Simulation summary

Within PET-OMat-S (machine-learned potential), orthorhombic PtPdSi2 (#31) is found to have a total energy with respect to the P21/m-ordered phase of -0.617 meV per atom.